intermediate in the gas-phase formation of Ni(CH3)Cl and Al(CH3)2Cl from NiCl2 and Al(CH3)3 via ligand exchange, multiplicity = 3, bonds present: both old and new; ωB97M-V//ωB97X-D3(BJ) (ωB97X-V for some structures) (remark: not checked against measurements); enthalpy at 298 K relative to the separated reactants: -141.3 kJ/mol
zinc blende GaN with Mg on 25% of the cation sites and Ti on 25% of the cation sites, stress-free, one quasi-random Ga24Mg12Ti12N48 cell; HSE06 on r2SCAN+rVV10 geometries (remark: this method missed its lab check); calculated band gap (counting any defect levels): 2.36 eV